compound & symmetry & theory & calculated band-gap energy [eV] \\
\hline
Ti2MnPd2CoAl2 & P-4m2 & HSE06 & 0.00 \\
hexagonal KHgNO$_3$Cl$_2$ & #194 & CAM-B3LYP & 8.11 \\
rhombohedral Ge$_3$Sn$_4$ & #161 & SCAN & 0.00 \\
orthorhombic Pd$_2$CoNi$_4$ & #44 & HSE06 & 0.00 \\